{"compound": "I4InO12Rb", "space_group": "C2", "method": "r2SCAN", "average electron effective mass [mₑ]": 1.63}
{"compound": "trilithium tantalate (Li3TaO4)", "space_group": "Pmn2_1", "system": "P = 7.5 GPa", "method": "r2SCAN", "average electron effective mass [mₑ]": 1.01}
{"compound": "AtI3Si", "space_group": "Pmn2_1", "method": "mTASK", "average electron effective mass [mₑ]": 2.31}
{"compound": "HfO6SrTe", "space_group": "P312", "method": "LDA", "average electron effective mass [mₑ]": 0.51}
{"compound": "CsRbK2Cl4 (cesium rubidium potassium chloride)", "space_group": "P2/m", "method": "PBEsol", "average electron effective mass [mₑ]": 0.42}
{"compound": "Br3Cl2GeIRb2", "space_group": "Cm", "method": "HSE06", "average electron effective mass [mₑ]": 0.34}
{"compound": "Cl6CsI", "space_group": "R-3", "system": "-4.5% equibiaxial strain in (0001)", "method": "r2SCAN", "average electron effective mass [mₑ]": 1.32}
{"compound": "InBN2", "space_group": "R3m", "method": "r2SCAN", "average electron effective mass [mₑ]": 0.19}
{"compound": "CuPS3", "space_group": "P42/mnm", "system": "at 3 GPa", "method": "r2SCAN", "average electron effective mass [mₑ]": 1.91}
{"compound": "PbSSrTe", "space_group": "R3m", "method": "LDA", "average electron effective mass [mₑ]": 0.19}
{"compound": "C6H12N2PdS4", "space_group": "P-1", "system": "-2% biaxial strain in the (100) plane", "method": "r2SCAN+D3(BJ)", "remark": "doubtful", "average electron effective mass [mₑ]": 6.03}
{"compound": "triclinic disilver dimolybdate", "system": "-2% equibiaxial strain in (100)", "method": "r2SCAN", "average electron effective mass [mₑ]": 2.62}
{"compound": "Mg2ZrPbO6 (magnesium zirconium lead oxide)", "space_group": "R3", "system": "+3% equibiaxial strain in (0001)", "method": "r2SCAN", "average electron effective mass [mₑ]": 0.55}
{"compound": "F4O2Os", "space_group": "P6_1", "system": "+0.5% equibiaxial strain in (0001)", "method": "rVV10", "average electron effective mass [mₑ]": 3.50}
{"compound": "cubic barium metatitanate", "space_group": "Pm-3m", "system": "P = 4 GPa", "method": "LDA", "average electron effective mass [mₑ]": 0.54, "experimental value": "BaTiO3 (P4mm) at ambient pressure: electron mass = 6.5 m_e"}
{"compound": "C6H8Br4Hg2N2", "space_group": "P-1", "system": "in the unit cell of C6H8Cl4Hg2N2", "method": "r2SCAN+D4", "average electron effective mass [mₑ]": 1.09}
{"compound": "C10H6S2", "space_group": "P-1", "method": "r2SCAN+D3(BJ)", "average electron effective mass [mₑ]": 1.48}
{"compound": "CuInSi2O6", "space_group": "R3", "system": "+0.5% biaxial strain in the (0001) plane", "method": "PBEsol", "remark": "doubtful: the gap is so narrow that the bands may be inverted", "average electron effective mass [mₑ]": 0.36}
{"compound": "dilithium cyanamide (Li2CN2)", "space_group": "I4/mmm", "system": "+0.5% equibiaxial strain in (001)", "method": "PBEsol", "average electron effective mass [mₑ]": 0.75}
{"compound": "NaLuTe2 (sodium lutetium telluride)", "space_group": "R-3m", "method": "rSCAN", "average electron effective mass [mₑ]": 0.44}
{"compound": "In6WO12 (indium tungsten oxide)", "space_group": "R-3", "system": "+1.2% strain applied along the [0001] axis", "method": "r2SCAN", "average electron effective mass [mₑ]": 0.26}
{"compound": "CGeO4", "space_group": "I-4", "method": "optB86b-vdW", "average electron effective mass [mₑ]": 0.63}
{"compound": "monoclinic Ba2BiO6Ta", "system": "+3% equibiaxial strain in (010)", "method": "PBEsol", "average electron effective mass [mₑ]": 0.50}
{"compound": "silicon(IV) chloride (SiCl4)", "space_group": "I-43m", "system": "P = 0.5 GPa", "method": "PBEsol+D3(BJ)", "average electron effective mass [mₑ]": 3.40}